DFT results

NiPd2Cu in No. 225 / r²SCAN / CIE L*: 86 / a*: 0.00 / CIE 1976 b* coordinate: 4 / colour coordinate C* (CIELAB): 4
PtTi4S8 in No. 12 / r²SCAN / CIE L*: 66 / a*: 6 / CIE 1976 b* coordinate: 3 / colour coordinate C* (CIELAB): 7
Ni4Zn in No. 87 / r²SCAN / CIE L*: 85 / a*: -1 / CIE 1976 b* coordinate: 4 / colour coordinate C* (CIELAB): 4
SrPdZn2Ga in Imm2 / r²SCAN / CIE L*: 87 / a*: -2 / CIE 1976 b* coordinate: 7 / colour coordinate C* (CIELAB): 8